Computed values

Measurements on unstrained PbO (orthorhombic, Pbcm) find a band gap of 2.7 eV (indirect). When β-PbO [Pbcm] (+2% [010] uniaxial strain) is calculated with HSE06, the computed VBM–CBM gap is 2.98 eV.
In experiments on ZnSnSb2 (I-42d), the band gap is 0.4 eV (chalcopyrite, 298 K). When ZnSnSb2 [I-42d] is calculated with HISS, the computed VBM–CBM gap is 0.91 eV.
When tetragonal CuSn2O3 [P4mm] (-1.5% [110] uniaxial strain) is calculated with rev-vdW-DF2, the computed VBM–CBM gap is 0.00 eV.
In the lab, Kr (solid) shows a band gap of 11.6 eV (between occupied and unoccupied single-particle bands). When rhombohedral Kr [R-3m] is calculated with GW (G₀W₀@HSE06), the computed VBM–CBM gap is 11.80 eV.
We ran MS-B86bl on Ag2Ta2Se5S [Cm] and found that its computed VBM–CBM gap is 0.00 eV.
When Ta2MoS4Se2 [P-6m2] (-3% biaxial strain in the (0001) plane) is calculated with rev-vdW-DF2, the computed VBM–CBM gap is 0.00 eV.
When rhombohedral K5CuBi2 [R-3m] is calculated with LDA, the computed VBM–CBM gap is 0.22 eV.
When monoclinic Fe2Pd5 [C2/c] (-0.8% [010] uniaxial strain) is calculated with PBEsol, the computed VBM–CBM gap is 0.00 eV.